When Al3 Co1 Sc4 (space group P4/mmm, No. 123) is calculated with PBEsol+DMFT, the maximum dynamically screened moment of a d shell in the paramagnetic state is 0.490 μ_B and the largest instantaneous d-electron local moment is 1.514 μ_B.

We ran PBEsol+DMFT on B1 F5 Ni1 (space group C2/c, No. 15) (remark: not the ground state) and found that its maximum dynamically screened moment of a d shell in the paramagnetic state is 1.932 μ_B and its largest instantaneous d-electron local moment is 1.949 μ_B.

We ran PBEsol+DMFT on a Pd substitutional on Sn (Pd_Sn) in ζ′-Au5Sn (substitution level 1/4) and found that its maximum dynamically screened moment of a d shell in the paramagnetic state is 0.021 μ_B and its largest instantaneous d-electron local moment is 0.615 μ_B.

We ran PBEsol+DMFT on the (101) surface of Zr3Mn2Zn (space group P4/mmm) (9.1 Å film) and found that its maximum dynamically screened moment of a d shell in the paramagnetic state is 3.714 μ_B and its largest instantaneous d-electron local moment is 3.814 μ_B.